Computed values

| compound | system | theory | remark | average bond length for the stretching mode [Å] |
|---|---|---|---|---|
| clean 2×1-reconstructed Si(001) surface | band of the Si-Si stretch of SiH2 bonded to Cl and Si (mixed with the motion of the slab's own bonds; one mode per cell) at the reacting site after the step SiH3Cl(g) → SiH2Cl* + H* (at the two atoms of one dimer (bare Si and bare Si)), cell area 2.4 nm² | rev-vdW-DF2 | the product may have lower forms | 2.343 |